Calculated properties

| crystal | space group | theory | m_h* (∥ b) [m0] | m_h* along a [m0] | hole effective mass along the c axis [m0] |
|---|---|---|---|---|---|
| La4PrN5 (lanthanum praseodymium nitride) | Immm | DFT-r2SCAN | 0.37 | 1.2 | 1.4 |